| crystal | space group | case | functional | remark | result |
|---|---|---|---|---|---|
| amorphous SiO₂ with 4.1 OH/nm² | - | reaction O-H* + HfCl4 → O-HfCl3* + HCl at a full inhibitor layer of (3-aminopropyl)triethoxysilane (bound by APTES + H* → SiC7H18NO2* + C2H6O; 1.4 per nm²), less one molecule per cell,, 1.45 nm² cell, gas at 10 Pa | transition-state theory on optB88-vdW//r2SCAN+rVV10 | not checked against measurements; one patch of a glass that a learned potential made; the slab has a lower form; with estimated vibrations | Arrhenius activation energy of the reaction from the adsorbed state (250 °C) 0.76 eV; log10 of the rate constant of the reaction from the adsorbed state in s⁻¹ (250 °C) 5.8; log10 of the reverse rate constant in s⁻¹ (250 °C) 12.5; log10 of the reaction probability per collision (250 °C) 0.0 |
| amorphous InGaZnO4 (cooled at 270 K/ps) | - | Zn atom (neighbours O at 2.01, 2.01, 2.06 and 2.06 Å; H at 2.02 Å; nearest metal Ga at 2.83 Å; 1.8 Å from the defect) at an O vacancy holding one H (charge 0; as H on metal; the missing O was bonded to 2 In, 1 Ga and 1 Zn; nearest metals Ga at 1.8 Å, Zn at 1.8 Å, In at 2.3 Å, In at 3.5 Å and In at 3.6 Å) | HSE06 on r2SCAN geometries | a learned potential made the glass; this form is never the stable one in HSE06 | net s spin on the atom (in its PAW sphere) 0.001 electrons; net p spin on the atom (in its PAW sphere) 0.001 electrons; net d spin on the atom (in its PAW sphere) 0.003 electrons |
| monoclinic HfO2 | P21/c | In on Hf's site next to a vacancy of O, on the O site with 3 Hf neighbours at a mean 2.08 Å, net spin 0 μB at charge +1 and 1 μB at charge 0 | HSE06 | one charge is never the lowest (negative U); such values missed their lab check | relaxation energy (charge +1, from the geometry of charge 0) 1.43 eV; Huang Rhys factor (charge +1, from the geometry of charge 0) 54; effective phonon energy (charge +1, along the +1/0 configuration coordinate) 22 meV; relaxation energy (charge 0, from the geometry of charge +1) 1.37 eV; Huang Rhys factor (charge 0, from the geometry of charge +1) 52; effective phonon energy (charge 0, along the +1/0 configuration coordinate) 22 meV |
| bare Ru(0001) | - | C atom (bonded to 3 H and N; one of 2 alike) of intact adsorbed SiMe3(NMe2), coverage 0.99 per nm² | RPBE ΔSCF on r2SCAN+rVV10 geometries | its lab check passed, but had no case like this | core-level C 1s binding energy (from the Fermi level, calibrated to one measured line) 285.47 eV |
| gaseous HfI3⁺ | - | singlet, cation of: hafnium triiodide | ωB97X-D3(BJ) | - | Hf-I distance (center to ligand) 2.579 Å; I-Hf-I angle 112 degrees |